DFT results

DFT (r2SCAN) predicts that dissolved Ir in TaSi2 [P6222] (rich limits set by the pure elements or spontaneous vacancies, ignoring other compounds) (remark: this method missed its lab check) has an equilibrium activation energy of diffusion by Si vacancies, from its most stable site (Ta-rich) of 1.92 eV and an equilibrium activation energy of diffusion by Si vacancies, from its most stable site (Si-rich) of 3.53 eV.
optB86b-vdW on r²SCAN geometries gives Pd dissolved in niobium disilicide [P6222] (rich limits from the elemental reference phases or the onset of spontaneous vacancy formation, neglecting secondary compound phases) (remark: the same calculation in r2SCAN missed its lab check) an equilibrium activation energy of diffusion by Si vacancies, from its most stable site (Nb-rich) of 2.21 eV and an equilibrium activation energy of diffusion by Si vacancies, from its most stable site (Si-rich) of 3.78 eV.
RPBE on r²SCAN geometries predicts that dissolved Sn in TiSi2 [Cmcm] (rich limits set by the pure elements or spontaneous vacancies, ignoring other compounds) (remark: the same calculation in r2SCAN missed its lab check) has an equilibrium activation energy of diffusion by Si vacancies, from its most stable site (Ti-rich) of 0.48 eV and an equilibrium activation energy of diffusion by Si vacancies, from its most stable site (Si-rich) of 1.17 eV.
RPBE on r²SCAN geometries predicts that K dissolved in zirconium disilicide [Cmcm] (rich limits from the elemental reference phases or the onset of spontaneous vacancy formation, neglecting secondary compound phases) (remark: the same calculation in r2SCAN missed its lab check) has an equilibrium activation energy of diffusion by Si vacancies, from its most stable site (Zr-rich) of 0.75 eV and an equilibrium activation energy of diffusion by Si vacancies, from its most stable site (Si-rich) of 2.66 eV.
PBEsol on r²SCAN geometries predicts that Ga dissolved in nickel disilicide [Fm-3m] (rich limits from the elemental reference phases or the onset of spontaneous vacancy formation, neglecting secondary compound phases) (remark: the same calculation in r2SCAN missed its lab check; this route is in doubt) has an equilibrium activation energy of diffusion by Si vacancies, from its most stable site (Ni-rich) of 1.35 eV and an equilibrium activation energy of diffusion by Si vacancies, from its most stable site (Si-rich) of 2.02 eV.
RPBE on r²SCAN geometries gives dissolved Mg in IrSi [Pnma] (rich limits set by the pure elements or spontaneous vacancies, ignoring other compounds) (remark: the same calculation in r2SCAN missed its lab check; this route is in doubt) an equilibrium activation energy of diffusion by Si vacancies, from its most stable site (Ir-rich) of 2.81 eV and an equilibrium activation energy of diffusion by Si vacancies, from its most stable site (Si-rich) of 6.29 eV.
DFT (r2SCAN) predicts that Rh dissolved in titanium monosilicide [Pnma] (rich limits from the elemental reference phases or the onset of spontaneous vacancy formation, neglecting secondary compound phases) (remark: this method missed its lab check; this route is in doubt) has an equilibrium activation energy of diffusion by Si vacancies, from its most stable site (Ti-rich) of 3.13 eV and an equilibrium activation energy of diffusion by Si vacancies, from its most stable site (Si-rich) of 5.89 eV.